Relaxed structures from a DFT study of Zr at the Σ7 (111) twist grain boundary in fcc Cu

They can include metastable forms and reference structures, such as a clean host or a free molecule. Learned potentials proposed many of the starting structures, and made any amorphous part.

A periodic cell (Cu272Zr), relaxed in r2SCAN with the first 42 atoms held:
273
Lattice="10.0342 5.7932 0 -10.0342 5.7932 0 0.9193 1.8469 27.0566" pbc="T T T"
Cu -2.649 2.04 0.041
Cu -4.966 2.892 0.038
Cu 1.723 2.892 0.038
Cu -0.711 3.716 0.015
Cu 5.978 3.716 0.015
Cu -7.898 6.226 0.034
Cu -1.209 6.226 0.034
Cu 5.481 6.226 0.034
Cu -5.994 7.833 0.041
Cu 0.696 7.833 0.041
Cu -1.621 8.685 0.038
Cu 2.634 9.509 0.015
Cu -0.296 1.278 0.087
Cu -3.052 4.601 0.088
Cu 3.637 4.601 0.088
Cu -5.489 5.315 0.107
Cu 1.201 5.315 0.107
Cu 7.89 5.315 0.107
Cu -3.64 7.071 0.087
Cu 3.049 7.071 0.087
Cu 0.293 10.394 0.088
Cu 1.228 2.668 24.914
Cu -2.705 5.989 24.91
Cu 3.984 5.988 24.91
Cu -4.551 7.746 24.891
Cu 2.138 7.746 24.891
Cu 8.828 7.746 24.891
Cu -2.117 8.461 24.914
Cu 4.572 8.461 24.914
Cu 0.64 11.782 24.91
Cu 3.565 3.552 24.982
Cu -0.69 4.374 24.962
Cu -5.063 5.232 24.956
Cu 1.626 5.232 24.956
Cu -6.964 6.836 24.963
Cu -0.274 6.836 24.963
Cu 6.415 6.836 24.963
Cu 0.22 9.345 24.982
Cu 6.91 9.345 24.982
Cu -4.034 10.167 24.962
Cu 2.655 10.167 24.962
Cu -1.718 11.024 24.956
Cu 2.616 1.798 2.117
Cu 0.235 2.642 2.107
Cu -2.154 3.444 2.103
Cu 4.535 3.445 2.106
Cu -4.539 4.276 2.128
Cu 2.153 4.276 2.132
Cu -6.956 5.109 2.112
Cu -0.265 5.108 2.111
Cu 6.423 5.107 2.111
Cu -9.331 5.953 2.126
Cu -2.641 5.954 2.124
Cu 4.047 5.952 2.127
Cu -5.039 6.762 2.128
Cu 1.653 6.76 2.131
Cu 8.34 6.76 2.129
Cu -0.727 7.59 2.117
Cu 5.961 7.589 2.115
Cu -3.11 8.436 2.107
Cu 3.578 8.436 2.107
Cu 1.19 9.239 2.106
Cu -1.192 10.068 2.131
Cu 1.168 1.536 4.177
Cu -1.219 2.358 4.172
Cu -3.609 3.184 4.169
Cu 3.083 3.184 4.181
Cu -6.002 4.017 4.175
Cu 0.69 4.016 4.176
Cu -1.703 4.837 4.166
Cu 4.986 4.838 4.175
Cu -4.088 5.671 4.176
Cu 2.603 5.668 4.186
Cu 9.291 5.668 4.182
Cu -6.482 6.497 4.179
Cu 0.211 6.493 4.18
Cu 6.896 6.492 4.176
Cu -2.177 7.33 4.176
Cu 4.511 7.329 4.176
Cu -4.564 8.153 4.174
Cu 2.126 8.153 4.176
Cu -0.261 8.975 4.179
Cu -2.655 9.809 4.175
Cu 1.642 10.633 4.174
Cu -0.282 1.264 6.234
Cu 1.629 2.918 6.239
Cu -0.761 3.744 6.231
Cu 5.928 3.746 6.236
Cu -3.153 4.573 6.227
Cu 3.54 4.571 6.243
Cu -5.536 5.405 6.23
Cu 1.154 5.399 6.242
Cu 7.84 5.399 6.236
Cu -7.93 6.229 6.236
Cu -1.239 6.221 6.223
Cu 5.447 6.226 6.234
Cu -3.627 7.058 6.234
Cu 3.061 7.057 6.24
Cu -6.016 7.885 6.241
Cu 0.674 7.881 6.241
Cu 7.355 7.885 6.221
Cu -1.716 8.711 6.237
Cu 4.968 8.713 6.233
Cu 2.581 9.541 6.237
Cu 0.195 10.364 6.238
Cu 0.178 2.647 8.297
Cu -2.22 3.479 8.28
Cu 4.481 3.478 8.306
Cu -4.604 4.306 8.289
Cu 2.094 4.296 8.305
Cu -6.977 5.137 8.284
Cu -0.293 5.126 8.293
Cu 6.395 5.135 8.297
Cu -2.689 5.956 8.28
Cu 3.998 5.96 8.297
Cu -5.073 6.795 8.298
Cu 1.612 6.788 8.308
Cu 8.29 6.801 8.271
Cu -7.466 7.609 8.304
Cu -0.78 7.597 8.281
Cu 5.901 7.617 8.287
Cu -3.167 8.448 8.299
Cu 3.512 8.447 8.301
Cu 1.131 9.27 8.302
Cu -1.255 10.094 8.296
Cu 0.656 11.753 8.293
Cu -1.297 2.413 10.337
Cu -3.674 3.2 10.349
Cu -1.74 4.864 10.333
Cu -4.135 5.68 10.341
Cu 6.836 6.543 10.346
Cu -2.243 7.332 10.333
Cu 1.618 10.667 10.349
Cu -0.82 11.506 10.326
Cu 1.107 1.545 10.364
Cu 3.031 3.183 10.369
Cu 0.648 4.023 10.365
Cu 4.956 4.871 10.351
Cu 2.551 5.68 10.353
Cu -6.498 6.52 10.364
Cu 0.171 6.5 10.365
Cu 4.438 7.358 10.352
Cu -4.61 8.185 10.377
Cu 2.057 8.19 10.387
Cu -0.328 8.966 10.352
Cu -2.692 9.829 10.369
Cu 3.995 9.83 10.357
Cu -0.407 1.396 12.365
Cu -0.778 3.859 12.441
Cu -3.144 4.554 12.364
Cu 3.545 4.555 12.372
Cu -5.567 5.37 12.447
Cu 7.665 5.469 12.403
Cu -1.319 6.291 12.386
Cu 5.321 6.323 12.402
Cu -7.885 6.357 12.405
Cu -3.755 6.993 12.411
Cu 2.949 7.03 12.414
Cu -1.882 8.643 12.433
Cu 1.578 2.926 12.458
Cu 1.144 5.348 12.451
Cu 0.632 7.796 12.466
Cu -6.004 7.933 12.476
Cu 7.32 7.92 12.46
Cu 4.952 8.715 12.453
Cu 2.644 9.54 12.452
Cu -4.131 9.603 12.455
Zr 0.138 10.389 12.628
Cu -2.531 9.836 14.54
Cu 0.359 1.51 14.609
Cu 2.677 2.342 14.586
Cu -1.661 3.181 14.582
Cu 0.75 4.016 14.565
Cu -3.577 4.898 14.649
Cu -1.136 5.621 14.639
Cu 5.584 5.606 14.634
Cu -5.433 6.545 14.581
Cu 1.261 6.536 14.59
Cu 8.008 6.53 14.569
Cu 3.714 7.349 14.626
Cu -2.992 7.368 14.622
Cu 6.04 8.133 14.591
Cu -0.659 8.172 14.593
Cu -5.009 8.982 14.607
Cu 1.697 8.961 14.627
Cu 4.116 9.815 14.576
Cu 3.112 4.893 14.653
Cu 2.196 11.378 14.658
Cu -0.222 10.679 15.047
Cu -0.2 2.957 16.652
Cu 2.181 3.752 16.661
Cu -2.118 4.583 16.683
Cu 4.577 4.587 16.684
Cu -6.378 5.416 16.682
Cu 0.294 5.423 16.666
Cu 7.006 5.413 16.665
Cu -4.021 6.262 16.682
Cu 2.671 6.264 16.68
Cu -1.633 7.048 16.687
Cu -8.317 7.06 16.69
Cu 5.08 7.056 16.681
Cu -5.946 7.896 16.673
Cu 0.75 7.9 16.689
Cu 7.442 7.909 16.672
Cu -3.558 8.734 16.659
Cu 3.169 8.725 16.681
Cu 5.534 9.546 16.671
Cu 9.345 6.33 16.816
Cu -1.202 9.489 16.798
Cu 1.295 10.36 16.812
Cu 1.215 2.676 18.736
Cu -3.081 3.503 18.75
Cu 3.605 3.498 18.74
Cu -0.686 4.341 18.739
Cu 1.704 5.158 18.736
Cu 4.093 5.982 18.743
Cu -6.902 6.805 18.749
Cu -0.215 6.812 18.748
Cu 6.488 6.807 18.743
Cu -4.524 7.639 18.741
Cu 2.18 7.644 18.745
Cu 4.581 8.457 18.748
Cu -4.03 10.12 18.74
Cu -4.978 5.153 18.751
Cu -2.608 5.976 18.753
Cu 8.858 7.677 18.784
Cu -2.148 8.441 18.783
Cu 0.266 9.285 18.797
Cu 2.69 10.114 18.79
Cu -1.645 10.948 18.785
Cu 0.751 11.778 18.795
Cu -1.662 3.249 20.825
Cu 0.732 4.073 20.806
Cu -3.569 4.891 20.824
Cu 3.119 4.893 20.81
Cu -1.186 5.721 20.812
Cu 5.507 5.715 20.808
Cu -5.491 6.548 20.811
Cu 1.202 6.552 20.804
Cu 7.892 6.554 20.822
Cu -3.107 7.369 20.817
Cu 3.597 7.375 20.803
Cu 10.285 7.382 20.819
Cu -7.401 8.205 20.808
Cu -0.714 8.202 20.831
Cu 5.987 8.202 20.818
Cu -5.01 9.029 20.808
Cu 1.688 9.027 20.832
Cu -2.617 9.86 20.824
Cu 4.09 9.857 20.825
Cu -0.225 10.686 20.845
Cu 2.166 11.508 20.831
Cu -0.227 2.989 22.866
Cu 2.154 3.816 22.886
Cu -2.146 4.622 22.893
Cu 4.542 4.618 22.885
Cu 0.234 5.465 22.875
Cu 6.921 5.464 22.881
Cu -4.078 6.291 22.868
Cu 2.615 6.292 22.861
Cu -8.367 7.103 22.872
Cu -1.682 7.1 22.873
Cu 5.011 7.101 22.867
Cu -5.993 7.945 22.879
Cu 0.697 7.943 22.886
Cu 7.389 7.947 22.886
Cu -3.578 8.777 22.866
Cu 3.119 8.775 22.868
Cu -1.194 9.607 22.9
Cu 5.502 9.606 22.895
Cu 1.2 10.409 22.899
Cu 3.581 11.254 22.883
Cu -0.73 12.089 22.873

A periodic cell (Cu272Zr), relaxed in r2SCAN with the first 42 atoms held:
273
Lattice="10.0342 5.7932 0 -10.0342 5.7932 0 0.9193 1.8469 27.0566" pbc="T T T"
Cu -2.649 2.04 0.041
Cu -4.966 2.892 0.038
Cu 1.723 2.892 0.038
Cu -0.711 3.716 0.015
Cu 5.978 3.716 0.015
Cu -7.898 6.226 0.034
Cu -1.209 6.226 0.034
Cu 5.481 6.226 0.034
Cu -5.994 7.833 0.041
Cu 0.696 7.833 0.041
Cu -1.621 8.685 0.038
Cu 2.634 9.509 0.015
Cu -0.296 1.278 0.087
Cu -3.052 4.601 0.088
Cu 3.637 4.601 0.088
Cu -5.489 5.315 0.107
Cu 1.201 5.315 0.107
Cu 7.89 5.315 0.107
Cu -3.64 7.071 0.087
Cu 3.049 7.071 0.087
Cu 0.293 10.394 0.088
Cu 1.228 2.668 24.914
Cu -2.705 5.989 24.91
Cu 3.984 5.988 24.91
Cu -4.551 7.746 24.891
Cu 2.138 7.746 24.891
Cu 8.828 7.746 24.891
Cu -2.117 8.461 24.914
Cu 4.572 8.461 24.914
Cu 0.64 11.782 24.91
Cu 3.565 3.552 24.982
Cu -0.69 4.374 24.962
Cu -5.063 5.232 24.956
Cu 1.626 5.232 24.956
Cu -6.964 6.836 24.963
Cu -0.274 6.836 24.963
Cu 6.415 6.836 24.963
Cu 0.22 9.345 24.982
Cu 6.91 9.345 24.982
Cu -4.034 10.167 24.962
Cu 2.655 10.167 24.962
Cu -1.718 11.024 24.956
Cu 2.65 1.795 2.117
Cu 0.268 2.643 2.105
Cu -2.121 3.448 2.104
Cu 4.569 3.445 2.106
Cu -4.504 4.278 2.131
Cu 2.186 4.274 2.128
Cu -6.925 5.109 2.113
Cu -0.234 5.108 2.114
Cu 6.456 5.108 2.113
Cu -9.301 5.952 2.124
Cu -2.61 5.953 2.13
Cu 4.081 5.953 2.124
Cu -5.006 6.761 2.134
Cu 1.683 6.76 2.127
Cu 8.373 6.762 2.127
Cu -0.698 7.59 2.117
Cu 5.995 7.592 2.113
Cu -3.078 8.435 2.111
Cu 3.611 8.438 2.103
Cu 1.22 9.239 2.103
Cu -1.163 10.069 2.132
Cu 1.231 1.532 4.173
Cu -1.152 2.363 4.169
Cu -3.539 3.187 4.175
Cu 3.148 3.18 4.177
Cu -5.937 4.02 4.173
Cu 0.756 4.015 4.173
Cu -1.638 4.843 4.18
Cu 5.051 4.84 4.173
Cu -4.025 5.671 4.191
Cu 2.664 5.667 4.174
Cu 9.349 5.673 4.181
Cu -6.418 6.493 4.185
Cu 0.27 6.495 4.178
Cu 6.963 6.498 4.175
Cu -2.115 7.33 4.184
Cu 4.577 7.332 4.165
Cu -4.5 8.152 4.182
Cu 2.186 8.155 4.163
Cu -0.203 8.978 4.178
Cu -2.595 9.811 4.183
Cu 1.701 10.635 4.172
Cu -0.19 1.268 6.234
Cu -2.565 2.098 6.228
Cu 1.721 2.906 6.229
Cu -0.66 3.751 6.237
Cu -3.054 4.576 6.246
Cu 3.633 4.568 6.228
Cu 1.244 5.399 6.23
Cu 7.929 5.406 6.244
Cu -7.838 6.225 6.242
Cu -1.145 6.232 6.247
Cu 5.547 6.232 6.222
Cu -3.534 7.059 6.25
Cu 3.155 7.059 6.211
Cu -5.923 7.88 6.249
Cu 0.763 7.887 6.229
Cu -1.627 8.714 6.248
Cu 5.071 8.717 6.222
Cu -4.016 9.541 6.248
Cu 2.672 9.544 6.222
Cu 0.275 10.374 6.231
Cu -5.446 5.402 6.25
Cu 0.297 2.649 8.303
Cu -2.074 3.489 8.303
Cu 4.593 3.478 8.315
Cu -4.474 4.301 8.306
Cu 2.202 4.268 8.263
Cu -6.869 5.133 8.304
Cu -0.167 5.139 8.308
Cu 6.51 5.142 8.305
Cu -2.564 5.964 8.309
Cu 4.129 5.96 8.255
Cu -4.952 6.788 8.318
Cu 1.732 6.792 8.266
Cu 8.433 6.793 8.303
Cu -7.342 7.604 8.312
Cu -0.652 7.619 8.312
Cu 6.069 7.625 8.262
Cu -3.051 8.447 8.315
Cu 3.644 8.454 8.255
Cu 1.23 9.299 8.267
Cu -1.146 10.101 8.31
Cu 0.77 11.763 8.298
Cu 2.687 5.607 10.229
Cu 4.676 7.373 10.236
Cu 2.175 8.243 10.25
Cu 1.262 1.562 10.366
Cu -1.121 2.392 10.378
Cu -3.486 3.215 10.37
Cu 3.179 3.189 10.396
Cu 0.786 4.03 10.376
Cu -1.575 4.883 10.37
Cu 5.094 4.881 10.363
Cu -3.984 5.673 10.369
Cu -6.36 6.516 10.383
Cu 0.35 6.526 10.384
Cu 7.034 6.523 10.372
Cu -2.077 7.351 10.366
Cu -4.474 8.187 10.388
Cu -0.18 8.999 10.389
Cu -2.569 9.836 10.377
Cu 4.129 9.832 10.36
Cu 1.745 10.684 10.361
Cu -0.643 11.47 10.368
Cu 3.159 7.046 11.992
Cu -0.191 1.237 12.396
Cu -2.939 4.583 12.427
Cu 3.739 4.631 12.444
Cu -7.783 6.309 12.41
Cu -1.065 6.323 12.416
Cu 5.576 6.348 12.398
Cu -3.538 7.036 12.392
Cu -1.631 8.745 12.438
Cu 5.073 8.763 12.421
Cu 0.389 10.361 12.429
Cu 1.719 2.96 12.463
Cu -0.617 3.792 12.456
Cu -5.391 5.393 12.459
Cu 1.353 5.401 12.478
Cu 7.981 5.386 12.469
Cu -5.905 7.914 12.481
Cu 0.846 7.889 12.505
Cu 7.495 7.907 12.473
Cu 2.716 9.549 12.452
Cu -3.982 9.586 12.462
Zr 3.483 7.333 14.413
Cu 2.564 2.272 14.608
Cu -1.737 3.217 14.593
Cu 0.631 4.011 14.589
Cu -3.744 4.896 14.63
Cu -1.376 5.61 14.645
Cu 5.49 5.572 14.648
Cu 0.972 6.46 14.643
Cu -5.551 6.58 14.597
Cu 7.808 6.556 14.604
Cu -0.789 8.115 14.595
Cu 5.991 8.18 14.598
Cu -5.113 9.005 14.588
Cu 1.463 9.078 14.612
Cu -2.659 9.79 14.574
Cu 3.973 9.928 14.582
Cu -0.413 10.727 14.633
Cu 0.192 1.585 14.688
Cu 2.938 4.738 14.677
Cu -3.154 7.377 14.68
Cu 2.016 11.431 14.659
Cu -0.334 2.945 16.7
Cu 2.044 3.732 16.712
Cu -2.257 4.579 16.697
Cu 4.447 4.598 16.686
Cu -6.523 5.437 16.684
Cu 0.142 5.395 16.704
Cu 6.879 5.417 16.689
Cu 2.521 6.222 16.719
Cu -4.143 6.256 16.695
Cu 9.242 6.256 16.708
Cu -8.433 7.073 16.717
Cu -1.737 7.066 16.7
Cu 4.96 7.063 16.699
Cu -6.045 7.915 16.684
Cu 0.65 7.9 16.679
Cu 7.336 7.901 16.693
Cu -3.662 8.755 16.681
Cu 3.014 8.762 16.694
Cu -1.267 9.545 16.672
Cu 5.398 9.54 16.663
Cu 1.099 10.397 16.714
Cu 5.908 4.334 18.748
Cu -5.081 5.157 18.745
Cu -4.601 7.648 18.746
Cu -2.214 8.467 18.744
Cu 4.471 8.468 18.747
Cu 1.12 2.672 18.769
Cu -3.182 3.498 18.752
Cu 3.517 3.504 18.756
Cu -0.793 4.327 18.763
Cu 1.597 5.144 18.78
Cu -2.696 5.984 18.754
Cu 3.995 5.985 18.757
Cu -6.987 6.818 18.758
Cu -0.301 6.81 18.755
Cu 6.395 6.808 18.768
Cu 2.086 7.642 18.753
Cu 8.77 7.639 18.762
Cu 0.174 9.29 18.754
Cu 2.562 10.138 18.768
Cu -1.731 10.945 18.755
Cu 0.653 11.78 18.769
Cu -1.729 3.235 20.822
Cu 0.662 4.067 20.831
Cu -3.633 4.894 20.818
Cu 3.056 4.895 20.823
Cu -1.249 5.719 20.819
Cu 5.441 5.717 20.817
Cu 7.831 6.548 20.825
Cu -5.547 6.553 20.812
Cu 1.139 6.555 20.818
Cu -3.158 7.378 20.806
Cu 3.531 7.378 20.81
Cu 10.218 7.376 20.82
Cu -7.461 8.207 20.823
Cu -0.773 8.207 20.818
Cu 5.915 8.205 20.819
Cu -5.07 9.03 20.815
Cu 1.62 9.031 20.817
Cu -2.677 9.862 20.811
Cu 4.015 9.865 20.811
Cu -0.288 10.686 20.822
Cu 2.099 11.517 20.828
Cu -0.264 2.984 22.871
Cu 2.121 3.817 22.892
Cu -2.18 4.619 22.89
Cu 4.511 4.618 22.889
Cu 0.201 5.466 22.881
Cu 6.89 5.462 22.879
Cu -4.105 6.294 22.866
Cu 2.583 6.294 22.868
Cu -8.401 7.104 22.876
Cu -1.713 7.104 22.87
Cu 4.977 7.102 22.871
Cu -6.024 7.946 22.886
Cu 0.665 7.947 22.886
Cu 7.352 7.945 22.887
Cu -3.606 8.778 22.862
Cu 3.084 8.779 22.864
Cu -1.225 9.608 22.891
Cu 5.464 9.609 22.89
Cu 1.166 10.411 22.889
Cu 3.549 11.257 22.879
Cu -0.762 12.085 22.873

A periodic cell (Cu272Zr), relaxed in r2SCAN with the first 42 atoms held:
273
Lattice="10.0342 5.7932 0 -10.0342 5.7932 0 0.9193 1.8469 27.0566" pbc="T T T"
Cu -2.649 2.04 0.041
Cu -4.966 2.892 0.038
Cu 1.723 2.892 0.038
Cu -0.711 3.716 0.015
Cu 5.978 3.716 0.015
Cu -7.898 6.226 0.034
Cu -1.209 6.226 0.034
Cu 5.481 6.226 0.034
Cu -5.994 7.833 0.041
Cu 0.696 7.833 0.041
Cu -1.621 8.685 0.038
Cu 2.634 9.509 0.015
Cu -0.296 1.278 0.087
Cu -3.052 4.601 0.088
Cu 3.637 4.601 0.088
Cu -5.489 5.315 0.107
Cu 1.201 5.315 0.107
Cu 7.89 5.315 0.107
Cu -3.64 7.071 0.087
Cu 3.049 7.071 0.087
Cu 0.293 10.394 0.088
Cu 1.228 2.668 24.914
Cu -2.705 5.989 24.91
Cu 3.984 5.988 24.91
Cu -4.551 7.746 24.891
Cu 2.138 7.746 24.891
Cu 8.828 7.746 24.891
Cu -2.117 8.461 24.914
Cu 4.572 8.461 24.914
Cu 0.64 11.782 24.91
Cu 3.565 3.552 24.982
Cu -0.69 4.374 24.962
Cu -5.063 5.232 24.956
Cu 1.626 5.232 24.956
Cu -6.964 6.836 24.963
Cu -0.274 6.836 24.963
Cu 6.415 6.836 24.963
Cu 0.22 9.345 24.982
Cu 6.91 9.345 24.982
Cu -4.034 10.167 24.962
Cu 2.655 10.167 24.962
Cu -1.718 11.024 24.956
Cu 2.618 1.799 2.117
Cu 0.235 2.643 2.108
Cu -2.155 3.444 2.103
Cu 4.536 3.446 2.11
Cu -4.537 4.277 2.13
Cu 2.154 4.275 2.136
Cu -6.954 5.11 2.108
Cu -0.265 5.106 2.112
Cu 6.422 5.107 2.111
Cu -9.33 5.954 2.124
Cu -2.64 5.953 2.125
Cu 4.048 5.952 2.131
Cu -5.036 6.763 2.13
Cu 1.653 6.759 2.131
Cu 8.34 6.761 2.127
Cu -0.726 7.587 2.114
Cu 5.96 7.59 2.116
Cu -3.109 8.434 2.108
Cu 3.581 8.435 2.108
Cu 1.192 9.237 2.104
Cu -1.192 10.068 2.128
Cu 1.17 1.539 4.174
Cu -1.221 2.36 4.17
Cu -3.609 3.185 4.174
Cu 3.086 3.183 4.186
Cu -5.998 4.02 4.173
Cu 0.691 4.014 4.181
Cu -1.702 4.835 4.171
Cu 4.988 4.84 4.181
Cu -4.083 5.672 4.18
Cu 2.603 5.668 4.191
Cu 9.29 5.67 4.172
Cu -6.476 6.497 4.178
Cu 0.212 6.489 4.178
Cu 6.895 6.495 4.175
Cu -2.174 7.326 4.174
Cu 4.512 7.33 4.183
Cu -4.56 8.154 4.181
Cu 2.129 8.151 4.174
Cu -0.26 8.973 4.168
Cu -2.655 9.809 4.172
Cu 1.646 10.634 4.165
Cu -0.284 1.267 6.222
Cu -2.681 2.096 6.229
Cu 1.632 2.917 6.248
Cu -0.761 3.741 6.238
Cu 5.931 3.747 6.246
Cu -3.15 4.572 6.234
Cu -5.525 5.408 6.233
Cu 1.154 5.397 6.25
Cu 7.838 5.403 6.225
Cu -7.923 6.232 6.225
Cu -1.239 6.213 6.227
Cu 5.449 6.23 6.243
Cu -3.62 7.059 6.243
Cu 3.063 7.057 6.248
Cu -6.01 7.884 6.249
Cu 0.675 7.876 6.229
Cu -1.715 8.707 6.225
Cu 4.969 8.717 6.239
Cu 2.588 9.541 6.227
Cu 0.197 10.364 6.212
Cu 3.542 4.572 6.25
Cu 0.175 2.648 8.3
Cu -2.217 3.484 8.298
Cu 4.482 3.478 8.317
Cu -4.594 4.303 8.306
Cu 2.094 4.298 8.316
Cu -6.951 5.144 8.265
Cu -0.293 5.121 8.308
Cu 6.397 5.138 8.305
Cu -2.689 5.951 8.299
Cu 4.001 5.961 8.309
Cu -5.063 6.796 8.315
Cu 1.613 6.788 8.314
Cu 8.282 6.812 8.265
Cu -7.459 7.609 8.311
Cu -0.785 7.577 8.264
Cu 5.899 7.621 8.301
Cu -3.161 8.444 8.307
Cu 3.516 8.451 8.308
Cu 1.136 9.266 8.266
Cu -1.259 10.093 8.259
Cu 0.657 11.76 8.254
Cu -0.344 8.918 10.246
Cu 1.676 10.684 10.233
Cu -0.834 11.522 10.242
Cu 1.108 1.553 10.351
Cu -1.284 2.409 10.365
Cu -3.665 3.197 10.377
Cu 3.03 3.188 10.386
Cu 0.65 4.024 10.375
Cu -1.734 4.869 10.366
Cu 4.96 4.87 10.366
Cu -4.134 5.679 10.371
Cu 2.559 5.684 10.37
Cu -6.503 6.526 10.394
Cu 0.18 6.506 10.387
Cu 6.844 6.534 10.367
Cu -2.244 7.335 10.363
Cu 4.44 7.357 10.365
Cu -4.611 8.186 10.388
Cu 2.059 8.2 10.388
Cu -2.69 9.826 10.367
Cu 4 9.831 10.378
Cu 0.193 10.349 12.001
Cu -3.134 4.559 12.4
Cu 3.554 4.551 12.396
Cu 1.124 5.393 12.444
Cu 7.793 5.397 12.433
Cu -8.038 6.288 12.424
Cu -1.287 6.318 12.416
Cu 5.377 6.314 12.407
Cu -3.715 7.04 12.418
Cu 9.638 7.027 12.384
Cu 2.947 7.058 12.424
Cu 1.563 2.922 12.462
Cu -0.764 3.799 12.459
Cu -5.574 5.391 12.47
Cu -6.047 7.884 12.484
Cu 7.323 7.908 12.471
Cu 0.635 7.951 12.507
Cu -1.748 8.744 12.471
Cu 4.892 8.724 12.463
Cu -4.112 9.587 12.451
Cu 2.537 9.635 12.469
Zr -0.181 10.644 14.418
Cu 0.332 1.676 14.618
Cu 2.669 2.362 14.592
Cu -1.688 3.182 14.604
Cu 0.766 4.081 14.572
Cu 5.544 5.604 14.648
Cu 1.277 6.533 14.584
Cu -5.374 6.567 14.598
Cu 7.864 6.58 14.592
Cu -2.998 7.337 14.65
Cu 3.74 7.312 14.637
Cu -0.676 8.013 14.626
Cu 5.999 8.182 14.599
Cu -5.062 8.982 14.598
Cu -2.678 9.766 14.585
Cu 4.122 9.821 14.588
Cu -3.581 4.891 14.685
Cu 3.109 4.89 14.674
Cu -1.163 5.564 14.651
Cu 1.813 8.895 14.653
Cu 2.344 11.462 14.683
Cu -0.213 2.959 16.677
Cu 2.17 3.753 16.678
Cu -2.122 4.583 16.714
Cu 4.569 4.58 16.701
Cu -6.372 5.41 16.714
Cu 0.288 5.426 16.676
Cu 6.991 5.41 16.669
Cu -4.026 6.255 16.713
Cu 2.668 6.265 16.696
Cu 9.355 6.271 16.696
Cu -1.642 7.048 16.716
Cu -8.33 7.059 16.677
Cu 5.076 7.059 16.697
Cu -5.951 7.896 16.683
Cu 0.749 7.905 16.685
Cu 7.44 7.905 16.693
Cu -3.567 8.725 16.683
Cu 3.173 8.727 16.704
Cu -1.178 9.524 16.699
Cu 5.536 9.542 16.699
Cu 1.264 10.368 16.723
Cu 1.214 2.672 18.742
Cu 3.599 3.498 18.75
Cu 1.7 5.159 18.745
Cu -4.034 10.12 18.748
Cu -1.643 10.947 18.749
Cu -3.079 3.495 18.765
Cu -0.687 4.333 18.754
Cu -4.984 5.15 18.77
Cu -2.607 5.979 18.771
Cu 4.088 5.98 18.754
Cu -6.909 6.808 18.751
Cu -0.213 6.811 18.754
Cu 6.482 6.803 18.751
Cu -4.525 7.641 18.755
Cu 2.175 7.643 18.753
Cu 8.863 7.651 18.762
Cu -2.139 8.455 18.769
Cu 4.571 8.459 18.762
Cu 0.261 9.291 18.76
Cu 2.67 10.117 18.782
Cu 0.741 11.775 18.755
Cu -1.661 3.24 20.826
Cu 0.733 4.069 20.811
Cu -3.57 4.89 20.83
Cu 3.117 4.892 20.816
Cu -1.184 5.716 20.82
Cu 5.504 5.716 20.816
Cu 1.2 6.549 20.813
Cu 7.892 6.55 20.812
Cu -5.492 6.55 20.817
Cu -3.104 7.373 20.822
Cu 3.592 7.373 20.812
Cu 10.283 7.376 20.808
Cu -7.401 8.204 20.815
Cu -0.713 8.204 20.82
Cu 5.981 8.201 20.823
Cu -5.011 9.031 20.815
Cu 1.679 9.028 20.822
Cu -2.615 9.863 20.813
Cu 4.081 9.857 20.831
Cu -0.228 10.686 20.82
Cu 2.158 11.509 20.82
Cu -0.227 2.984 22.864
Cu 2.153 3.815 22.89
Cu -2.147 4.619 22.895
Cu 4.541 4.619 22.888
Cu 0.234 5.462 22.88
Cu 6.923 5.462 22.879
Cu -4.078 6.291 22.871
Cu 2.613 6.291 22.865
Cu -8.37 7.102 22.87
Cu -1.68 7.102 22.872
Cu 5.01 7.1 22.873
Cu -5.994 7.946 22.884
Cu 0.696 7.944 22.884
Cu 7.388 7.944 22.884
Cu -3.576 8.779 22.864
Cu 3.113 8.775 22.867
Cu -1.193 9.608 22.891
Cu 5.499 9.606 22.899
Cu 1.196 10.411 22.891
Cu 3.576 11.256 22.881
Cu -0.73 12.086 22.866
